Task: estimate the MS-PBEl result for Ti3InN in Pm-3m (-2.4% uniaxial strain along [001]).
Answer: energy relative to the unstrained cell -1.989 meV/atom and uniaxial stress, positive in tension -0.135 GPa

Task: estimate the WC result for RuMo3 in P21/m, monoclinic.
Answer: density of states within about 0.2 eV of the Fermi level 0.950 states/eV per atom